Calculated properties

[HSEsol] Sr3TiSiO7 (I4mm): volume = 11.7 Å³/atom